DFT results

crystal; space group; functional; average DOS within approximately ±0.4 eV of the Fermi level [states/eV per atom]
NbWTi2O8; P2/m; PBE; 0.520